Formula  System  Functional  Remark  Impurity segregation energy with respect to the substitutional position in bulk Ru (negative = attractive) [eV]
Si solute at the (11-22)[1-100] symmetrical tilt grain boundary in hcp Ru  most stable interstitial site, one solute atom per 0.95 nm²  DFT (r2SCAN)  this method missed its lab check  1.36